Within r2SCAN, at 300 K with vibrations, ordered Mg₀.₅Zn₀.₅O (P3m1) is found to have an equilibrium volume at 300 K (r2SCAN + phonons) of 11.92 A^3/atom.

Within r2SCAN+U, Fe17O18 (P-1) is found to have a rigidity modulus of 64 GPa and an elastic modulus of 171 GPa.

Tl on Pb's site in K2Pb3I8 (C2/m) was studied in the study of a defect (r2SCAN+rVV10, against HSE06's band edges, with one trapped carrier's self-interaction removed), where its defect formation energy at mid-gap under the most favorable growth conditions equals 0.75 eV.

Within DFT (r2SCAN), Ga1 Mg2 N4 Sb1 (Pmn2₁) is found to have a ρ of 4.79 g/cm³, an energy relative to competing phases of -1 meV atom⁻¹ and a crystal binding energy relative to isolated atoms of 4.05 eV atom⁻¹.

Within r2SCAN+rVV10, Ni3 Se1 Te1 (R3) is found to have a rigidity modulus of 50 GPa and an elastic modulus of 130 GPa.

Ag8 Bi1 Ga7 S8 Se8 (P1) was studied in r2SCANh, where its atomic volume equals 23.7 A^3/atom.

Within r2SCAN+rVV10, Br2 Er2 Si1 (P3̄m1) is found to have a ρ of 6.27 g/cm³ and an energy relative to competing phases of -23 meV atom⁻¹.

MgZnSe2 (R3m) was studied in hybrid DFT (HSE06), where its atomic volume equals 24.8 A^3/atom.

perovskite CaHfO₃ was studied in r2SCAN+rVV10, where its magnetization M equals 0.00 μ_B/atom.

In3GaO6 (R-3) was studied in G₀W₀@r2SCAN, before the exciton, where its one-shot GW bandgap before subtracting the exciton binding energy equals 3.30 eV.

copper selenide (Cu₂Se₃) (Fdd2) was studied in hybrid DFT (HSE06), where its ρ equals 5.50 g/cm³ and its energy relative to competing phases equals 136 meV atom⁻¹.

Hf3 O8 Si1 (C2) (spin-restricted) was studied in r2SCAN+rVV10, where its calculated energy band gap equals 5.14 eV.

Within DFT (r2SCAN), a (110) slab of Ba-Al compound BaAl₁₁ (I4₁/amd) is found to have an electron work function of 4.12 eV.

Within r2SCAN+rVV10, against HSE06's band edges, interstitial Ni in Cd8Te7Se (F-43m) is found to have an EC − ED of 0.34 eV and an energy separation between the deepest defect level and the nearest band edge of 0.34 eV.

Within hybrid DFT (HSE06), potassium lithium selenide (KLiSe) (P4/nmm) is found to have a calculated energy band gap of 3.54 eV.

Within RPBE, a (001) slab of CuAl2-type Mo₂B is found to have a RPBE-calculated oxygen adsorption energy ΔE_O* of -1.73 eV, a RPBE-calculated carbon adsorption energy ΔE_C* of 0.22 eV and a RPBE adsorption energy of C relative to that of O of 1.95 eV.

Ag1 Al3 As2 Se2 (C2) was studied in hybrid DFT (HSE06), where its magnetization M equals 0.00 μ_B/atom.

manganese nickel germanide (Mn₅Ni₈Ge₃) (Pm3̄m) (elements: metals) was studied in DFT (r2SCAN), where its formation energy of the most stable exchange antisite pair equals -0.29 eV.

bismuth vanadium rhenium oxide (Bi₇V₈ReO₃₂) (P1) was studied in DFT (r2SCAN), where its atomic volume equals 13.4 A^3/atom.

A (011) slab of Lu-Pd-Ga compound Lu₃Pd₂Ga₉ (Immm) was studied in DFT (r2SCAN), where its surface energy σ equals 1.10 J m⁻².

the Sc-Ti-Co compound ScTi₂Co₃ (P4/mmm) was studied in DFT (r2SCAN), where its calculated energy band gap equals 0.00 eV.

Within RPA, on RPBE's structures, a (0001) slab of lithium calcium nickel germanide (LiCaNi₂Ge₂) (P3̄m1) is found to have an E_ads^RPA(CO) of -0.84 eV.

Within r2SCAN+rVV10, the Rb-Ni-In compound RbNi₂In₉ (P6/mmm) is found to have a formation energy of -0.20 eV atom⁻¹.

A (103) slab of ordered Cs₀.₇₅Na₀.₂₅Te (Immm) was studied in r2SCAN+rVV10, where its surface energy σ equals 0.26 J m⁻².

Within DFT (r2SCAN), the Y-Al compound Y₂Al₃ (Immm) is found to have an average energy of a set of vacancies of 1.61 eV.

O1 Te1 Zr1 (P4/nmm) was studied in derived from HSE06, and from the study of doping limits (r2SCAN+rVV10, against HSE06's band edges), where its separation of the n-type and p-type Fermi-level pinning energies equals 2.22 eV.

Within DFT (r2SCAN), zirconium hydride (Zr₁₆H) (P3m1) (spin-restricted) is found to have an atomic volume of 22.4 A^3/atom.

Within hybrid DFT (HSE06), Cu2CdGeTe2Se2 (C2) is found to have a calculated energy band gap of 0.79 eV.

Within DFT (r2SCAN), a (331) slab of Heusler ScNi₂Sn (Fm3̄m) (spin-restricted) is found to have a surface energy σ of 1.53 J m⁻².

Zr2PbN (P63/mmc) was studied in r2SCAN+rVV10, where its formation energy equals -1.16 eV atom⁻¹.

Within r2SCAN+rVV10, In36 Os1 Se17 Te18 (P3m1) is found to have a bulk elastic modulus of 31 GPa.

A (011) slab of Pr-Pt compound Pr₂Pt₃ (Cmce) was studied in DFT (r2SCAN), where its surface energy σ equals 1.25 J m⁻².